Al2CoIr2MoTi2 (P-4m2, no. 115); r2SCAN meta-GGA (remark: doubtful); cell volume per atom: 14 A^3/atom
PrAgAl3 (I4mm), +0.75% biaxial strain in the (100) plane; PET-OMat-S (machine-learned potential); E_strained − E_unstrained: 0.968 meV/atom; average in-plane stress (σxx + σyy)/2 (tensile > 0): 0.983 GPa